DFT results

Q: What does HSE06 give for a (010)-oriented surface of ordered AlP₀.₄As₀.₄Sb₀.₂ [Cm, No. 8] (4.0 Å thick film)?
A: The electron affinity (EA) is 3.50 eV.

Q: What does LDA give for the (11-20) surface of YScSb2 [P-3m1] (12.6 Å film)?
A: The DOS near EF (about ±0.2 eV) is 0.219 states/eV per atom.

Task: estimate the GGA-PBEsol result for PbAl2ZrO6 [P-3m1].
Answer: V/N 12.1 Å3/atom

Q: What does r2SCAN+SOC give for Zr substituting for Sr in ordered Sr₀.₁₂₅Ca₀.₈₇₅ [Fm-3m, No. 225] (1 of 4 replaced)?
A: The ΔE_sub is 1.72 eV.

Task: estimate the HSE06 result for a (110)-oriented surface of BaY₂Ag₃ [P4/mmm, No. 123] (5.2 Å thick film) (remark: doubtful).
Answer: DOS near EF (about ±0.2 eV) 0.814 states/eV per atom

Task: estimate the r²SCAN result for a (110)-oriented surface of ordered Hf₀.₅Zr₀.₅Ag [P4mm, No. 99] (4.8 Å thick film).
Answer: specific surface energy 1.62 J m-2

Task: estimate the MACE-MPA-0 (machine-learned potential) result for La₅GaSe₄ [I4/m, No. 87].
Answer: second-order elastic constant C44 19.72 GPa, Hill-averaged Poisson ratio 0.282, aggregate compressional wave velocity VP 4.152 km/s, transverse acoustic velocity vT in polycrystalline form 2.289 km/s and Debye temperature from elastic wave velocities 247.1 K

Task: estimate the PET-OMat-S (machine-learned potential) result for ordered Hf₂Mo₀.₅W₀.₅Pb [P4/mmm, No. 123] (remark: doubtful: it relaxed to a cell whose proportions differ from the given one's by over 8%).
Answer: V/N 21.1 Å3/atom

Q: What does GGA-PBEsol give for neutral interstitial H in La₇Ir₃ [P6₃mc, No. 186] (40 atoms per supercell)?
A: The DOS near EF (about ±0.4 eV) is 1.000 states/eV per atom.

Q: What does PET-OMat-S (machine-learned potential) give for a (100)-oriented surface of CdZn₂Te₃ [Cmc2₁, No. 36] (19.7 Å thick film)?
A: The specific surface energy is 0.18 J m-2.

Task: estimate the BLYP result for the (100) surface of La2NBi [P4/nmm] (11.9 Å film).
Answer: DOS near EF (about ±0.2 eV) 0.213 states/eV per atom

Q: What does r²SCAN give for Al substituting for Si in CoPdSi [P4/nmm, No. 129] (1 of 8 replaced)?
A: The ΔE_sub is 0.37 eV.

In experiments on In0.8Ga0.2As (alloy, F-43m), the band gap is 0.51 eV (film, 300 K, direct, epitaxial single crystal on (100) GaAs, n = 1e17 to 1e18 cm-3, electroreflectance).
Q: What does LDA give for a (100)-oriented surface of ordered In₀.₈Ga₀.₂As [I-4m2, No. 119] (8.5 Å thick film)?
A: The theoretical band gap is 0.85 eV.

Q: What does GGA-PBEsol give for Al substituting for Si in LaCu₂GeSi [I4mm, No. 107] (1 of 5 replaced)?
A: The ΔE_sub is 0.63 eV.

Q: What does r2SCAN+D3(BJ) give for a neutral Te-on-I antisite defect in ordered GaTeBr₀.₅I₀.₅ [Cm, No. 8] (36 atoms per supercell)?
A: The mean radial displacement of the defect's first coordination shell (positive outward) is -0.104 Å and the greatest distance moved by any host atom is 0.154 Å.

Task: estimate the PET-OMAD-S (machine-learned potential) result for Ag₂SiS₃ [Cmc2₁, No. 36].
Answer: Debye temperature from elastic wave velocities 234.8 K

Q: What does PET-MAD-S 1.6 (machine-learned potential) give for a (001)-oriented surface of Ti₃B₃N [Cmcm, No. 63] (4.5 Å thick film)?
A: The specific surface energy is 3.54 J m-2.

Task: estimate the r²SCAN result for a (100)-oriented surface of MgLaRhSi₂ [I-4m2, No. 119] (4.1 Å thick film).
Answer: specific surface energy 1.25 J m-2

Task: estimate the HSE06 result for C substituting for P (site 1 of 4) in ordered InP₀.₅As₀.₅ [R3m, No. 160] (1 of 12 replaced).
Answer: theoretical largest energy gap near the Fermi level 0.656 eV and theoretical energy gap between occupied and unoccupied states 0.000 eV

Q: What does HSE06 give for a (010)-oriented surface of ordered GeS₀.₅Te₀.₅ [P2₁/m, No. 11] (10.0 Å thick film)?
A: The electron affinity (EA) is 3.88 eV.

Q: What does PBEsol+DMFT give for TaCrGaC [P-3m1]?
A: The largest local d moment surviving at long times in the paramagnet is 0.411 Bohr magnetons, the maximum instantaneous local moment of a d shell is 1.987 Bohr magnetons and the mass enhancement factor is 1.261.

Q: What does vdW-DF3-opt1 give for the neutral Ca self-interstitial in Na₃Ca₂BiO₆ [Fddd, No. 70] (24-atom simulation cell, with respect to the elemental phases)?
A: The E_f is -2.39 eV.

Task: estimate the PET-OMat-S (machine-learned potential) result for a (100)-oriented surface of AgCuIn₂S₄ [I-42m, No. 121] (8.5 Å thick film).
Answer: specific surface energy 0.82 J m-2

Task: estimate the r²SCAN result for the (001) surface of Sc2GaSn3 [I41/amd] (22.6 Å film).
Answer: mean nearest-neighbour distance 2.959 Å, geometric slab thickness excluding atomic radii 20.93 Å and shortest interatomic contact 2.938 Å

Task: estimate the HSE12 result for the (001) surface of SrPS4 [P-1] (14.9 Å film).
Answer: theoretical minimum direct band gap 4.066 eV

Q: What does vdW-DF3-opt1 give for Au substituting for Rh (next to 2 Cu, 6 Mg and 6 Rh) in Mg5Rh6Cu [C2/m] (1 in 12) (remark: doubtful: it includes the strain energy of another functional's geometry)?
A: The ΔE_sub is -0.74 eV.

Q: What does r²SCAN give for the (001) surface of TiMnSb [Pnma] (11.7 Å film) (remark: doubtful)?
A: The total magnetic moment per atom is 0.88 μB/atom.

Q: What does HSE06 give for Sn substituting for Si in ordered CdSiP₁.₅As₀.₅ [C2, No. 5] (dopant: Sn, 12.5%)?
A: The lattice parameter a is 12.14 Å, the b-axis length is 5.760 Å, the c lattice constant is 5.799 Å, the mean dopant–neighbour distance over the 4 closest atoms is 2.510 Å and the change in cell volume per atom is 2.292 %.

Task: estimate the r²SCAN result for a (001)-oriented surface of CaCrO₃ [Pnma, No. 62] (10.5 Å thick film) (remark: not the ground state).
Answer: specific surface energy 1.17 J m-2

Q: What does HSE06 give for Mn substituting for Na in Na₄TcO₅ [I4, No. 79] (1 of 12 replaced) (remark: doubtful: the cells may be in different spin or electronic states, so their differences needn't come from the stated change)?
A: The DOS near EF (about ±0.4 eV) is 0.015 states/eV per atom.

Q: What does rVV10 give for Nb substituting for Ta in Zr₃TaS₈ [R-3m, No. 166] (1 of 4 replaced)?
A: The ΔE_sub is 0.07 eV.

Task: estimate the SG4 result for the (001) surface of LaPtGe2 [Cmcm] (11.0 Å film).
Answer: DOS near EF (about ±0.2 eV) 0.565 states/eV per atom